Computed values

freestanding (001)-oriented ZrO2 thin film 6 cation layers thick, cut from the ferroelectric orthorhombic Pca2_1 phase, c-axis polarization, 27 Å² cell, 3 H2O added to each surface, 1 H⁺ relocated from the positively poled to the negatively poled surface by r²SCAN+rVV10 (remark: not checked against measurements) → interlayer relaxation between cation layers 1 and 2 relative to the bulk (numbered from the positive polar surface) -0.2 %, interlayer relaxation between cation layers 2 and 3 relative to the bulk (numbered from the positive polar surface) -0.5 %, interlayer relaxation between cation layers 3 and 4 relative to the bulk (numbered from the positive polar surface) -0.2 %, interlayer relaxation between cation layers 4 and 5 relative to the bulk (numbered from the positive polar surface) 0.1 %, interlayer relaxation between cation layers 5 and 6 relative to the bulk (numbered from the positive polar surface) -0.8 %
freestanding (110)-oriented Hf0.5Zr0.5O2 thin film 12 cation layers thick, cut from the ferroelectric orthorhombic Pca2_1 phase, clean slab, c as the polar axis, Hf layers alternating with Zr layers by r²SCAN+rVV10 (remark: this method missed its lab check) → bulk-referenced out-of-plane strain between cation planes 1 and 2 (labeled from the surface, two-face average) -17.4 %, bulk-referenced out-of-plane strain between cation planes 2 and 3 (labeled from the surface, two-face average) 7.7 %, bulk-referenced out-of-plane strain between cation planes 3 and 4 (labeled from the surface, two-face average) -4.7 %, bulk-referenced out-of-plane strain between cation planes 4 and 5 (labeled from the surface, two-face average) 1.7 %, bulk-referenced out-of-plane strain between cation planes 5 and 6 (labeled from the surface, two-face average) -1.3 %, bulk-referenced out-of-plane strain between cation planes 6 and 7 (labeled from the surface, two-face average) 0.6 %
freestanding (111)-oriented HfO2 thin film 5 cation layers thick, cut from the ferroelectric orthorhombic Pca2_1 phase, polar axis ∥ c, biaxial strain ε = -3%, 1 × (OH⁻ on the +P face, H⁺ on the −P face) added per 42 Å² surface cell by r²SCAN+rVV10 (remark: not checked against measurements) → interlayer relaxation between cation layers 1 and 2 relative to the bulk (numbered from the positive polar surface) 0.1 %, interlayer relaxation between cation layers 2 and 3 relative to the bulk (numbered from the positive polar surface) -0.3 %, interlayer relaxation between cation layers 3 and 4 relative to the bulk (numbered from the positive polar surface) 0.2 %, interlayer relaxation between cation layers 4 and 5 relative to the bulk (numbered from the positive polar surface) -0.2 %